Computed values

Cu₂WS₄ (copper tungsten sulfide), two-dimensional (2D) nanosheet by GGA-PBEsol => calculated band gap 1.62 eV
GaIn₅Te₂Se₄ (P3m1), ε_biax = +3.6% in the (0001) plane by HSE06@PBE (remark: doubtful: the gap is so narrow that the bands may be crossed or inverted) => calculated band gap 0.14 eV